formula & space group & functional & result \\
\hline
FeNi$_5$ & C2/m & DFT-r2SCAN & distance between nearest nickel atoms 2.45 angstrom; shortest Fe–Ni bond length 2.47 angstrom \\
Ba2Pd2Bi3 & Cmcm & r2SCAN+rVV10 & N(E$_F$) including spin-orbit coupling 0.42 per eV per atom \\
bismuth sulphate & C2/c & r2SCAN shifted to the HSE06 gap & energy at which direct absorption first reaches 1 per micrometre 5.86 eV; computed absorption onset energy minus bandgap 0.12 eV; energy at which direct absorption first reaches 10 per micrometre 6.16 eV; coefficient of direct absorption for 589 nm light 0.00 per μm; photovoltaic efficiency limit of a 0.5 μm film from direct optical transitions 0.0 % \\
ScHfSe$_3$ & C2/m & DFT-r2SCAN & spectral reflectance R(λ) at 450 nm 32 %; spectral reflectance R(λ) at 550 nm 25 %; spectral reflectance R(λ) at 633 nm 19 %; spectral reflectance R(λ) at 650 nm 18 % \\
SrCuAlSi$_2$ & I-4m2 & DFT-r2SCAN & worst-axis ρ$_{0λ}$ 37.3 ×10⁻¹⁶ Ω m² \\
Y$_2$Rh$_3$PtGa$_4$ & P-4m2 & DFT-r2SCAN & shortest Rh–Ga bond length 2.42 angstrom; shortest Pt–Ga bond length 2.49 angstrom; shortest Y–Ga bond length 3.17 angstrom \\
CsHoIn$_2$Br$_6$ & R3 & r2SCAN+rVV10 & electron effective mass m* 1.10 m₀ \\
Mg$_3$Au$_2$Zn$_2$ & Cmmm & DFT-r2SCAN & lightness in the CIE L*a*b* color space 91; a* 1; colour coordinate b* 4; C* (CIELAB color) 4 \\